Simulation summary

crystal	case	method	remark	EB(Hf 4f7/2) (adsorbate-free surface E_vac = 0, calibrated to one experimental line) [eV]
clean m-HfO2(001)	surface Hf atom (bonded to 5 O, and to O of the adsorbate; 0.8 Å below the adsorbate-free surface's top heavy atom; one of 2 alike) beside intact adsorbed Si(OEt)4, surface concentration Γ = 0.95 nm⁻²	HSE06 ΔSCF on r2SCAN+rVV10 geometries	its lab check passed, but had no case like this; the surface is metastable, as it has a lower form; partly dissociated, with a bond stretched by over 18%; its calibration, in a metal, may not carry over; at best metastable, as a reacted form is lower; less sure for a transition metal in a compound	22.14